Calculated properties

GeBiTe3 in P-31m by r²SCAN+D3(BJ) => lattice constant a 7.362 Å, lattice constant c 7.442 Å
Mg5Se3STe in Cm by HSE06 => volume 20.9 Å³ per atom
LaYO2Te in I4mm by PBEsol => elastic constant C44 18.83 GPa, Poisson's ratio (Hill average) 0.303, longitudinal speed of sound in a polycrystal 4.462 km/s, transverse speed of sound in a polycrystal 2.373 km/s, elastic Debye temperature 290.3 K
RuHf2Si2 in C2/m, (010) slab, 4.0 Å slab by optB88-vdW => work function 4.63 eV